compound  symmetry  theory  ΘD (elastic) [K]
InGa5P3As3  P3m1  PBEsol  345.4
Ta₅Cu  Cmmm  HSE06  267.0